Calculated properties

clean Mo(110), surface Mo atom (bonded to H and 10 Mo, and to Si of the adsorbate; level with the adsorbate-free surface's top heavy atom; one of 2 alike) beside intact adsorbed SiH2(NMe2)2, coverage 0.89 per nm² by r2SCAN on r2SCAN+rVV10 geometries → Bader charge of Mo (ground state) 0.12 e, Bader charge of Mo (with the core hole, counting its charge) -0.36 e